Calculated properties

triclinic Pd2F5 in P-1 | DFT (r2SCAN) | density of states within about 0.4 eV of the Fermi level 0.425 states/eV per atom
tetragonal Nb2Mo3WCr2N4 in I4mm | DFT (PBEsol) | density of states within about 0.4 eV of the Fermi level 0.506 states/eV per atom | spin polarisation near the Fermi level 18.91 % | largest spin moment on one atom 1.894 μB | energy of mixing from NbMo2CrN2 and NbW2CrN2 in the P4mm structure -3.851 meV/atom
Y2Ir3Ga in P63/mmc, neutral Y vacancy, 36-atom cell | BEEF-vdW | density of states within about 0.4 eV of the Fermi level 0.719 states/eV per atom
orthorhombic Ca3InNSb2 in Immm | HISS | density of states within about 0.4 eV of the Fermi level 0.045 states/eV per atom
CoAuSn6 in R-3 | r2SCAN+rVV10 | density of states within about 0.4 eV of the Fermi level 0.480 states/eV per atom
trigonal Ta2WSe4Te2 in P3m1, I dopant on a Se site (site 2 of 4), substituted fraction x = 1/16 | hybrid DFT (HSE06) (remark: doubtful: the cells may differ in a second way, such as a distortion that only some of them made, so their differences needn't come from the stated change) | density of states within about 0.4 eV of the Fermi level 0.308 states/eV per atom
cubic Cu3AsS4 in P-43m, B dopant on an As site, substituted fraction x = 1/4 | HISS | density of states within about 0.4 eV of the Fermi level 0.346 states/eV per atom
orthorhombic Hf3SiC in Cmcm, neutral interstitial O atom, supercell of 30 atoms | DFT (PBEsol) | density of states within about 0.4 eV of the Fermi level 0.478 states/eV per atom